α-cristobalite SiO2(101) surface with 4.9 single silanol groups per nm², band of the antisymmetric C-H stretch of CH3 bonded to N (the higher in wavenumber of 2 such; 5 modes per cell) at the reacting site after the step Mg-O-H* + Hf(NMe2)4 → Mg-O-Hf(NMe2)3* + HNMe2 (earlier: MgCp2 binds at O-H and loses Cp as CpH, then H2O replaces the grafted group's Cp with OH, releasing CpH), 1.6 nm² cell by GGA-PBEsol (remark: such values missed their lab check in r2SCAN+rVV10; the product may have lower forms) → ω_harm (intensity-weighted mean) 2996 cm^-1